Calculated properties

## Zr5Ga3 (P6_3/mcm), helium interstitial defect
r2SCAN meta-GGA results
E_bind (single He interstitial): -1.77 eV
volume change on inserting one He atom: 5.0 Å3
ΔM_tot of the cell on adding one He atom: -0.16 μ_B

## GaAsO4 (gallium orthoarsenate) (I4_1md), helium interstitial defect
r2SCAN meta-GGA results
E_bind (single He interstitial): -2.17 eV
volume change on inserting one He atom: 5.9 Å3
ΔM_tot of the cell on adding one He atom: 0.00 μ_B

## Na2Mg2NiAl22Ti2O41 (C2/m), helium interstitial defect
r2SCAN meta-GGA results
E_bind (single He interstitial): -0.28 eV
volume change on inserting one He atom: -1.5 Å3
ΔM_tot of the cell on adding one He atom: 0.00 μ_B

## Sc6Hf2WC8 (Cm), helium interstitial defect
r2SCAN meta-GGA results
remark: in a cell of 17 atoms
E_bind (single He interstitial): -0.66 eV
volume change on inserting one He atom: 2.6 Å3